Calculated properties

1. SnB2O3F2 (space group P31m), sheet, 1 layer: optB86b-vdW (remark: doubtful) VBM depth below vacuum 10.56 eV
2. As5 Ga6 P1 (100) surface (space group C2), 17.9 Å thick film: DFT-LDA VBM depth below vacuum 4.97 eV
3. Au1 Cd1 K1 S2 (010) surface (space group P2/c), 21.4 Å thick film: DFT (PBEsol) VBM depth below vacuum 4.91 eV
4. lithium tungstate-IV (100) surface, 9.8 Å thick film: DFT (PBEsol) VBM depth below vacuum 5.81 eV
5. triclinic copper tungstate (110) surface (space group P-1), 3.4 Å thick film: DFT (PBEsol) (remark: not the ground state) VBM depth below vacuum 6.92 eV
6. Hg1 S1 Se2 Zn2 (100) surface (space group I-4m2), 6.0 Å thick film: TASK VBM depth below vacuum 5.60 eV
7. Ga1 In3 S1 Se3, Zn replacing Ga in a sheet, substituted fraction x = 1/4: r2SCAN meta-GGA (remark: doubtful) VBM depth below vacuum 5.99 eV
8. 4H-silver iodide, 2D sheet, N = 2 layers: r²SCAN+D3(BJ) VBM depth below vacuum 5.95 eV
9. Ag2 Be1 S4 Sn1 (100) surface (space group I-4), 11.3 Å thick film: HSE06 hybrid DFT VBM depth below vacuum 6.05 eV
10. Bi4 Sb2 Se1 Te8 (space group Cm), 2D sheet, 1 ML: HSE06+D3(BJ) (remark: doubtful) VBM depth below vacuum 5.58 eV
11. BaCuBiTe3 (space group P21/m), (010) surface, 13.2 Å film: WC VBM depth below vacuum 4.15 eV
12. Cs2InCrI6 (space group Fm-3m), (110) surface, 12.5 Å film: r2SCAN meta-GGA (remark: not the ground state) VBM depth below vacuum 5.55 eV
13. Br5 Cl1 Cs2 Ti1 (100) surface (space group I4mm), 14.9 Å thick film: HSE06 hybrid DFT VBM depth below vacuum 7.15 eV
14. Al4 As3 Ga1 P2 (11-20) surface (space group R3m), 7.9 Å thick film: r2SCAN meta-GGA VBM depth below vacuum 5.69 eV
15. Ag1 Ba1 Na1 Se4 Sn1 (100) surface (space group I-4), 11.1 Å thick film: r2SCAN meta-GGA VBM depth below vacuum 5.78 eV
16. Br6 Cd1 Sb1 Tl1 (11-20) surface (space group P312), 7.1 Å thick film: DFT (PBEsol) VBM depth below vacuum 6.70 eV
17. Ga2 S1 Te1, 2D sheet: TM (remark: doubtful) VBM depth below vacuum 4.92 eV
18. Sc2S3 (space group P-3m1), sheet, 2 layers: r²SCAN+D3(BJ) VBM depth below vacuum 7.24 eV
19. SrTaF7 (space group P21/m), (010) surface, 3.6 Å film: HSE06 hybrid DFT VBM depth below vacuum 10.30 eV
20. cadmium oxide, thin (101)-oriented layer, ~10 Å thick, outermost Cd replaced by Mg: DFT (PBEsol) VBM depth below vacuum 5.38 eV
21. chromium triiodide, 2D sheet: DFT (PBEsol) VBM depth below vacuum 5.64 eV
22. Cd1 Hg1 Te2 (110) surface (space group I-42d), 13.8 Å thick film: r²SCAN+D3(BJ)-ATM VBM depth below vacuum 5.27 eV
23. Hg2 I4 Rb2 Sn1 (101) surface (space group I4/mmm), 6.3 Å thick film: DFT (PBEsol) VBM depth below vacuum 4.39 eV
24. lithium zinc germanate (010) surface (space group Pmn21), 11.0 Å thick film: r2SCAN meta-GGA VBM depth below vacuum 6.34 eV
25. Bi1 In3 S6 (010) surface (space group P21/m), 3.9 Å thick film: DFT (PBEsol) VBM depth below vacuum 6.14 eV
26. Cd3 Mg2 S3 Te2 (11-20) surface (space group R3m), 6.4 Å thick film: HSE06 hybrid DFT VBM depth below vacuum 6.04 eV
27. Pb6 Se5 Te1 (010) surface (space group C2/m), 13.1 Å thick film: r2SCAN meta-GGA VBM depth below vacuum 4.80 eV
28. As1 Fr1 Li2 (010) surface (space group Pmmn), 17.6 Å thick film: TM VBM depth below vacuum 2.63 eV
29. S1 Se1 W1 (space group Pmma), 2D sheet, 1 ML: HSE12s VBM depth below vacuum 5.75 eV
30. Hf3 Se10 Ti1 Zr1, 2D sheet: vdW-DF-cx VBM depth below vacuum 5.70 eV
31. SrCaSb (space group I4/mmm), (100) surface, 4.8 Å film: r2SCAN meta-GGA VBM depth below vacuum 2.56 eV
32. Sb6S2Se2Te5 (space group C2/m), sheet, 1 layer: HSE06+D3(BJ) (remark: doubtful: this k-mesh is coarse for a metal) VBM depth below vacuum 5.33 eV